Simulation summary

According to DFT-r2SCAN, tetragonal Ba2PdZn3Sn4 (space group P-4m2, No. 115) has a crystal density of 6.90 g/cm³.